[GGA-PBEsol] Co7Fe [Fm-3m], Ni incorporated on the Fe sublattice (Ni_Fe), 1 of 4 replaced: average DOS within approximately ±0.4 eV of the Fermi level = 1.143 states/eV per atom, spin polarisation near the Fermi level = -52.90 %, total spin magnetic moment of the cell = 53.66 μ_B, highest spin moment of any atom = 2.520 μ_B
[HISS] ZnCaSi [P63/mmc], Ni incorporated on the Zn sublattice (Ni_Zn), 1 of 8 replaced: average DOS within approximately ±0.4 eV of the Fermi level = 0.180 states/eV per atom
[r2SCAN meta-GGA] Ga3ZnAg4Ca2 [C222]: average DOS within approximately ±0.4 eV of the Fermi level = 0.441 states/eV per atom
[N12] ScZrGa4 [Imm2]: average DOS within approximately ±0.4 eV of the Fermi level = 0.429 states/eV per atom
[SG4] In4AuPd15 [P4/mmm], neutral missing Pd atom (V_Pd) (site 1 of 6), 40-atom simulation cell: average DOS within approximately ±0.4 eV of the Fermi level = 0.816 states/eV per atom
[r2SCAN meta-GGA] Ni4CaO8 [R-3m], Au incorporated on the Ni sublattice (Au_Ni) (site 1 of 2), 1 of 8 replaced: average DOS within approximately ±0.4 eV of the Fermi level = 0.225 states/eV per atom, spin polarisation near the Fermi level = 31.68 %, total spin magnetic moment of the cell = 4.975 μ_B, highest spin moment of any atom = 1.646 μ_B
[GGA-PBEsol] NbTi3Ge5Si3 [P2]: average DOS within approximately ±0.4 eV of the Fermi level = 0.310 states/eV per atom
[DFT-LDA] TiHf2Si2 [P4/mbm]: average DOS within approximately ±0.4 eV of the Fermi level = 0.801 states/eV per atom
[GGA-PBEsol] Pt3CoCa2Si4 [P-4m2]: average DOS within approximately ±0.4 eV of the Fermi level = 0.464 states/eV per atom, spin polarisation near the Fermi level = 5.20 %, highest spin moment of any atom = 0.451 μ_B
[mBEEF] Al2PdIr2FeTi2 [P-4m2]: average DOS within approximately ±0.4 eV of the Fermi level = 0.426 states/eV per atom, spin polarisation near the Fermi level = 31.10 %, highest spin moment of any atom = 1.278 μ_B
[rMS-RPBEl] Ga3Pt4Y2Si [C222]: average DOS within approximately ±0.4 eV of the Fermi level = 0.417 states/eV per atom
[DFT-LDA] Ni3Al2AgCu9 [Cm]: average DOS within approximately ±0.4 eV of the Fermi level = 0.490 states/eV per atom
[HSEsol] CuPt2Mo4Nb [P-4m2], neutral missing Nb atom (V_Nb), 32-atom simulation cell: average DOS within approximately ±0.4 eV of the Fermi level = 0.666 states/eV per atom
[r²SCAN+SOC] WAl5 [C2/c], Ta substituting for W, 1 in 6: average DOS within approximately ±0.4 eV of the Fermi level = 0.227 states/eV per atom
[HISS] Zn6Pt4La [P-6m2]: average DOS within approximately ±0.4 eV of the Fermi level = 0.296 states/eV per atom
[HSE06 hybrid DFT] NiTa3 [Pm-3n], Co incorporated on the Ni sublattice (Co_Ni), 1 of 8 replaced: average DOS within approximately ±0.4 eV of the Fermi level = 0.703 states/eV per atom
[DFT-LDA] RuSc6Se2 [P-62m]: average DOS within approximately ±0.4 eV of the Fermi level = 1.014 states/eV per atom
[r2SCAN meta-GGA] CoPd12In3 [P4/mmm], neutral In vacancy (site 1 of 2), 32-atom cell: average DOS within approximately ±0.4 eV of the Fermi level = 0.906 states/eV per atom, spin polarisation near the Fermi level = -19.84 %, total spin magnetic moment of the cell = 6.782 μ_B, highest spin moment of any atom = 2.328 μ_B
[MS-B86bl] ordered Hf1.5Zr0.5Mn [P4/mmm]: average DOS within approximately ±0.4 eV of the Fermi level = 1.173 states/eV per atom
[DFT-LDA] Ge4Si5C3 [P3m1], neutral missing C atom (V_C) (site 2 of 3), 36-atom simulation cell: average DOS within approximately ±0.4 eV of the Fermi level = 0.256 states/eV per atom
[r²SCAN+D3(BJ)+SOC] Sn8Cu7Au [P2/m], In incorporated on the Sn sublattice (In_Sn) (site 3 of 3), 1 of 16 replaced: average DOS within approximately ±0.4 eV of the Fermi level = 0.309 states/eV per atom
[r2SCAN meta-GGA] Nb2RhCo2 [P4/mbm], neutral Co vacancy, 30-atom cell: average DOS within approximately ±0.4 eV of the Fermi level = 0.856 states/eV per atom
[r2SCAN meta-GGA] SnInNi3Se2 [R-3m]: average DOS within approximately ±0.4 eV of the Fermi level = 0.487 states/eV per atom
[vdW-DF3-opt2] C40 TaSi2 [P6422], Au substituting for Ta, 16.7% Au: average DOS within approximately ±0.4 eV of the Fermi level = 0.303 states/eV per atom